{"formula": "reaction SiH3CH3* → CH3* + SiH3* on Si-terminated NiSi2(111) precovered with 5.2 CH3 per nm²", "case": "surface cell area 1.15 nm²", "xc": "harmonic transition-state theory on rev-vdW-DF2", "remark": "this method missed its lab check on clean surfaces' barriers", "log10(k1/s⁻¹), forward step, T = 200 °C": -7.9, "log10(k1/s⁻¹), forward step, T = 300 °C": -4.6, "log10(k1/s⁻¹), forward step, T = 400 °C": -2.2, "lg(k_rev/s⁻¹) at 300 °C, site-normalised, unit coverages": -6.5, "log10 of the reactive sticking probability at 300 °C, assuming no blocking by the layer": -17.4}
{"formula": "amorphous-phase In2O3", "case": "O atom (of a hydroxyl; neighbours In at 2.12 Å (which has 5 O), In at 2.19 Å (6 O); H at 0.988 Å; 0.99 Å from the defect) at interstitial H (charge +1; as a hydroxyl; nearest metals In at 2.5 Å, In at 2.6 Å, In at 2.7 Å, In at 2.8 Å and In at 3.0 Å), convolved with a 1 eV broadening function, energies calibrated on the observed peak of ZnO", "xc": "r2SCAN with half a core hole", "remark": "not checked against measurements; a learned potential made the glass", "O K-edge XANES peak height (absolute cross section, peak 1 of 2) [Mb]": 0.66, "cross section at the 2nd of 2 maxima in the O K-edge NEXAFS [Mb]": 1.29}
{"formula": "interstitial O near the interface of HfO2/SiO2 on Si(001)", "case": "2.7 Å into the amorphous SiO2 from interface 2, the first interface of SiO2 with HfO2, bonded to 2 Si at charge -1, bonded to 2 Si at charge -2", "xc": "HISS", "remark": "one site in one model; shallow levels aren't counted; its rebonding leaves an atom further out short of a bond", "stable charge state q for EF = EV (Si) [e]": -1, "q(EF = EC), Si [e]": -2}
{"formula": "(0001) face of beta-Si3N4 carrying 6.0 NH2 sites and 6.0 NH sites per nm²", "case": "band of the bend of NH bonded to two Si (mixed with the torsion of NH2 bonded to Si; the lower in wavenumber of 2 such; one mode per cell) at the reacting site after the step N-H* + HfCl4 → N-HfCl3* + HCl, cell area 1.5 nm²", "xc": "GGA-PBEsol", "remark": "not checked against measurements; the product may have lower forms; rough, from few k-points", "infrared band strength per cell, summed over the two in-plane axes [km/mol]": 19}
{"formula": "α-cristobalite SiO2(101) with a single-silanol density of 4.9 nm⁻²", "case": "band of the Si-O stretch of OH bonded to Si (one mode per cell) at the reacting site after the step Zr-O-H* + Hf(NMe2)4 → Zr-O-Hf(NMe2)3* + HNMe2 (earlier: ZrCl4 binds at O-H and loses Cl as HCl, then H2O replaces the grafted group's Cl with OH, releasing HCl (three times)), cell area 1.6 nm²", "xc": "rev-vdW-DF2", "remark": "the product may have lower forms", "⟨d⟩ of the stretching bonds [Å]": 1.615}
{"formula": "F diffusion along the Σ17 (530)[001] symmetric tilt grain boundary in bcc Mo", "xc": "RPBE", "remark": "the same calculation in r2SCAN missed its lab check", "diffusion activation energy along [001], including any defect formation [eV]": 0.75, "diffusion activation energy along [3-50], including any defect formation [eV]": 1.46, "activation energy difference relative to bulk diffusion, along the easiest direction [eV]": 0.04, "Qgb − Qv + E_seg (minimum over directions, E_seg < 0 for segregation) [eV]": -2.11}
{"formula": "*CHCHCCH → *C2H2 + *CHC on the Al-terminated (100) facet of NiAl", "xc": "optB88-vdW//rev-vdW-DF2", "remark": "the same calculation in rev-vdW-DF2 missed its lab check", "transition-state energy relative to the adsorbed reactant [eV]": 1.65}
{"formula": "bare rutile GeO2(110)", "case": "ordered monolayer of the thiol C18H38S (R-SH → RS* + H*, R = octadecyl, H* on a surface anion), 4.2 molecules per nm², 3 per cell", "xc": "rev-vdW-DF2", "remark": "sensitive to the slab's thickness; not every molecule is bonded to the surface; protons moved, so the layer isn't quite the equation's product", "n(gauche) for the tail bonds [per cell]": 1, "average number of molecule–surface bonds [per molecule]": 0.67, "mean bonding distance between sulfur in the molecule and germanium in the surface [Å]": 2.31}